formula, symmetry, system, theory, result, experimental value
SnS2, I41/amd, "Ru substituting for Sn, 1 in 8", AM05, calculated widest DOS gap near the Fermi level EF 0.764 eV; calculated gap between the highest occupied and lowest unoccupied levels 0.000 eV, undoped SnS2 (phase not stated): band gap = 2.18 eV (bulk)
tetragonal Ti2Pt2InSb, "I-42d, no. 122", -, HSE06, calculated widest DOS gap near the Fermi level EF 1.283 eV; calculated gap between the highest occupied and lowest unoccupied levels 1.283 eV, -
monoclinic Sc3In2AlN6, "P2/m, no. 10", "C_N (next to 4 In and 2 Sc), x_C = 8.33%", revPBE0, calculated widest DOS gap near the Fermi level EF 0.711 eV; calculated gap between the highest occupied and lowest unoccupied levels 0.000 eV; net magnetic moment of the simulation cell (spin only) 1 μB; max. atomic spin moment ms 0.310 μB, -
monoclinic CdZn3STe3, "Pm, no. 6", "Au_Cd, site fraction 1/4", HSE06, calculated widest DOS gap near the Fermi level EF 1.715 eV; calculated gap between the highest occupied and lowest unoccupied levels 0.000 eV, -